DFT results

r2SCAN on r2SCAN+rVV10 geometries run on bare (10-10) face of AlN, surface N atom (bonded to H and 3 Al; level with the adsorbate-free surface's top heavy atom; one of 2 alike) beside reacted H2O2 (split into O2 (on Al) and 2 × H (on N)), surface coverage 1.08 nm⁻² (remark: other products may be lower) finished: initial-state Bader charge of N (no core hole) = -2.03 e, Q_Bader of N (final state, incl. core-hole charge) = -1.60 e, peak-to-peak variation of the initial-state nitrogen 1s shift among like atoms = 0.15 eV